DFT results

vacancy on the Si site near the Al₂O₃-on-4H-SiC(0001) interface, 3.3 Å into the 4H-SiC from interface 1, the Si face, (0001), of 4H-SiC against Al2O3, at a site bonded to 4 C, Fermi level at the VBM of 4H-SiC, against Si | r²SCAN (remark: one site in one model; the defect moves or rebonds away from this site; not checked against measurements) | formation energy (charge +2) 4.65 eV | formation energy (charge +1) 5.65 eV | formation energy (charge 0) 7.36 eV
SiH₂CH₃* on Co–Si-terminated CoSi(100) with 1.9 preadsorbed Cp groups per nm², in-plane cell area 1.56 nm² | r2SCAN+rVV10//rev-vdW-DF2 (remark: the same calculation in rev-vdW-DF2 missed its lab check on clean surfaces; the slab's lower magnetic state isn't used) | formation energy (against CH4(g), SiH4(g) and H2(g)) -1.25 eV
RuO₃(OH) on Al/Ru-terminated RuAl(110) | r2SCAN+rVV10//rev-vdW-DF2 (remark: the same calculation in rev-vdW-DF2 missed its lab check; the slab's lower magnetic state isn't used) | formation energy (against Ru(s), H2O(g) and H2(g)) 0.11 eV
BH2 adsorbed on Ir(211) precovered with 1.6 hfac per nm², 1.82 nm² cell, hfac: hexafluoroacetylacetonate | RPBE//rev-vdW-DF2 (remark: the same calculation in rev-vdW-DF2 missed its lab check on clean surfaces; an adsorbed state may be short-lived) | formation energy (against BH3(g) and H2(g)) -1.65 eV